First-principles data

1. Zn₂SeTe in P3m1, Sb substituting for Zn (next to 1 Se and 3 Te), substituted fraction x = 1/18: r2SCAN (remark: doubtful) substitution energy 3.3 eV
2. Al₂V in Fddd, Zn substituting for Al (next to 8 Al and 4 V), substituted fraction x = 1/32: SevenNet-l3i5 (machine-learned potential) substitution energy 0.1 eV